formula; system; functional; remark; result
an N vacancy near the interface of Si3N4 on the polar faces of GaN; 3.7 Å into the amorphous Si3N4 from interface 2, the N face, (000-1), of GaN against Si3N4, at a site bonded to 3 Si; r²SCAN; "one site in one model; the glass itself may hold the carrier; includes a wider rearrangement of the stack; the carrier is trapped on other atoms nearby; not converged with the cell's size; the same calculation in HSE06 missed its lab check"; transition level above valence band of GaN (+1/0) 0.84 eV
an N vacancy with added Cl near the interface of SiO2 on GaN(1-100); 0.5 Å into the GaN from interface 1; r²SCAN; "one site in one model; includes a wider rearrangement of the stack; its depth differs with its charge; the same calculation in HSE06 missed its lab check"; transition level above valence band of GaN (+2/0) 1.76 eV
C at the Ga site near the GaN(0001) interface with Al2O3 on top; 1.3 Å into the GaN from interface 1, the Ga face, (0001), of GaN against Al2O3; HSE; "one site in one model; one charge is only metastable; includes a wider rearrangement of the stack; this method missed its lab check"; "transition level above valence band of GaN (0/-3) 3.33 eV; transition level above valence band of GaN (-1/-2) 3.50 eV"
Ga-site vacancy close to the Al2SiO5/GaN(0001) interface; 6.1 Å into the GaN from interface 1, the Ga face, (0001), of GaN against Al2SiO5, at a site bonded to 4 N; r²SCAN; "one site in one model; a metastable level in HSE06; a broken-symmetry spin state; the same calculation in HSE06 missed its lab check"; transition level above valence band of GaN (+1/0) 0.11 eV